DFT results

When monoclinic HfNI (No. 11) (orbitals: Hf I N) is calculated with r2SCAN+D4, the N p contribution to the monolayer valence band maximum is 13 %, the Hf s-orbital character of the CBM in the freestanding monolayer is 5 %, the contribution of hafnium d orbitals to the bottom of the conduction band of an isolated single layer is 83 %, the I s-orbital character of the CBM in the freestanding monolayer is 0.0 %, the I p contribution to the monolayer conduction band minimum is 3 % and the N s-orbital character of the CBM in the freestanding monolayer is 1 %.